Simulation summary

We ran r²SCANh on LuScS2BrCl in Pmm2 (remark: doubtful: it includes the strain energy of another functional's geometry) and found that its mixing energy relative to LuScS2Br2 and LuScS2Cl2 in the Pmm2 structure is 4.193 meV/atom.